Calculated properties

When NbPd3Zn2 intermetallic in P4/mmm, no. 123 is calculated with PET-OMAD-S (machine-learned potential), the formation enthalpy is -0.49 eV atom⁻¹.